DFT results

Q: What does GGA-PBE give for Ce2Pt2CdPb (Cm) (+4.5% biaxial strain in the (001) plane) (remark: doubtful)?
A: The ΔE vs. the undeformed cell is 30.17 meV/atom.

Task: estimate the GGA-PBE result for orthorhombic SnSi3Ge4 (Amm2, No. 38) (biaxially strained by -2% in the (010) plane).
Answer: ΔE vs. the undeformed cell 8.475 meV/atom and average in-plane normal stress (+ tensile, − compressive) -2.948 GPa